{"formula": "bare TiN(100) versus amorphous SiO2 with 4.1 OH per nm²", "case": "initial uptake of (1-ethyl-1,4-cyclohexadiene)(ethylbenzene)ruthenium after the inhibitor bis(dimethylamino)dimethylsilane (100 Pa; a full layer wherever it stays), precursor at 10 Pa", "xc": "transition-state theory on r²SCAN+rVV10 (no better than guessing on published processes)", "remark": "this method missed its lab check on sticking probabilities; first steps on ideal surfaces, not a film's selectivity; one patch of a glass that a learned potential made; the reference surface relaxed to a lower form; the slab has a lower form; this approach missed its lab check on selectivity; uptake on SiO2 is rough; uptake on TiN(100) is rough", "log10(rate on TiN(100) / rate on SiO2) at 150 °C": 3.5, "log10(rate on TiN(100) / rate on SiO2) at 250 °C": 3.0, "log10(rate on TiN(100) / rate on SiO2) at 350 °C": 17.2}